Calculated properties

formula, case, functional, remark, initial-state contribution to the O 1s binding energy shift from the average over O atoms in the defect-free film [eV], change in the atom's initial-state O 1s binding energy on introducing the defect [eV]
amorphous InGaZnO4 (cooled at 3 K/ps), "O atom (neighbours Ga at 1.88 Å (which has 4 O), Ga at 2.00 Å (5 O), In at 2.18 Å (5 O), In at 2.28 Å (5 O); 2.24 Å from the defect) at an O vacancy (charge 0; the missing O was bonded to 3 In; nearest metals In at 1.7 Å, In at 2.1 Å, In at 2.4 Å, Ga at 2.9 Å and Ga at 3.5 Å)", r²SCAN, not checked against measurements; a learned potential made the glass; with the core hole its sign may differ, 0.61, 0.85